Simulation summary

1. PtTiS₂Se₂ (P3m1): DFT (PBE) DOS near EF (about ±0.4 eV) 0.256 states/eV per atom
2. MoGeSi (P4mm): r2SCAN meta-GGA DOS near EF (about ±0.4 eV) 0.128 states/eV per atom
3. Ba3SnNb2O9 (P4/mmm): r2SCAN meta-GGA DOS near EF (about ±0.4 eV) 0.186 states/eV per atom
4. ordered Ta₀.₅Nb₀.₅MoS₄ (Pm): GFN1-xTB (tight binding) DOS near EF (about ±0.4 eV) 0.583 states/eV per atom
5. Sn₃Cu₂Ni₆Pd (P3̄m1), (0001) biaxial strain, ε = -4.5%: optB86b-vdW DOS near EF (about ±0.4 eV) 0.516 states/eV per atom
6. lacunar spinel GaV₄S₈ (F4̄3m), uniaxial strain ε = -1.2% along [001]: DFT (PBE) (remark: doubtful: the average over energy may be far from the value at the Fermi level itself, and can even change the other way) DOS near EF (about ±0.4 eV) 0.406 states/eV per atom, electron spin polarization in an energy window around EF -26.59 %
7. WO₂ (P2₁/c): vdW-DF-C09 DOS near EF (about ±0.4 eV) 0.207 states/eV per atom
8. Ni₂CoB₃ (Cmcm): r2SCAN meta-GGA DOS near EF (about ±0.4 eV) 0.377 states/eV per atom, energy relative to the Amm2 ordering 0.730 meV per atom
9. Mo₃VS₈ (Imm2): GFN1-xTB (tight binding) (remark: doubtful: it relaxed to a cell whose proportions differ from the given one's by over 8%) DOS near EF (about ±0.4 eV) 0.466 states/eV per atom
10. ScMg (R3̄m): DFT (PBE) DOS near EF (about ±0.4 eV) 1.066 states/eV per atom
11. Cr₅Ta₅N₁₂ (P321): DFT (PBEsol) DOS near EF (about ±0.4 eV) 0.371 states/eV per atom, electron spin polarization in an energy window around EF 49.87 %, largest single-site spin moment (m_max) 2.025 μB
12. ordered Ta₀.₅Nb₀.₅C (P6̄): DFT-LDA DOS near EF (about ±0.4 eV) 0.533 states/eV per atom